{"formula": "monoclinic Zr₄NiSi₄", "sg": "#12", "xc": "DFT (PBEsol)", "D(E) averaged from about 0.2 eV below to about 0.2 eV above EF [states/eV per atom]": 0.548}
{"formula": "tetragonal La₂Ni₃ZnSb₄", "sg": "#115", "case": "under uniaxial strain of +0.5% in the [110] direction", "xc": "hybrid DFT (HSE06)", "remark": "doubtful: the average over energy may be far from the value at the Fermi level itself, and can even change the other way", "D(E) averaged from about 0.2 eV below to about 0.2 eV above EF [states/eV per atom]": 0.265}
{"formula": "cubic LiZrPtGa", "sg": "#216", "xc": "DFT (PBEsol)", "direction-averaged hole mass mh (harmonic mean) [mₑ]": 0.681, "polycrystalline shear modulus in the Voigt-Reuss-Hill approximation [GPa]": 70.15, "VRH Young's modulus [GPa]": 180.9, "elastic tensor component C11 [GPa]": 195.7, "elastic tensor component C12 [GPa]": 117.4}
{"formula": "trigonal Ba₃As₂S₈", "sg": "#164", "case": "+1.5% biaxial strain parallel to (0001)", "xc": "hybrid DFT (HSE06)", "effective mass of electrons [mₑ]": 0.43}
{"formula": "rhombohedral SrPbSSe", "sg": "#160", "case": "with the lattice vectors of SrCaSSe", "xc": "DFT (PBEsol)", "theoretical Eg^dir [eV]": 1.444}
{"formula": "Lu3IrO", "sg": "R-3c", "xc": "DFT (r2SCAN)", "volume per atom [Å³ per atom]": 18.7}
{"formula": "rhombohedral GdOH", "sg": "#166", "case": "+1.5% biaxial strain parallel to (0001)", "xc": "DFT (r2SCAN)", "direction-averaged hole mass mh (harmonic mean) [mₑ]": 0.823, "largest on-site spin moment [Bohr magnetons]": 6.753, "E_strain [meV per atom]": 4.129, "avg. in-plane stress (+ = tension) [GPa]": 3.566}
{"formula": "Ba3SrNi4O8", "sg": "Imm2", "case": "+1% uniaxial strain along [001], other dimensions held", "xc": "DFT (r2SCAN)", "theoretical electronic band gap [eV]": 0.78}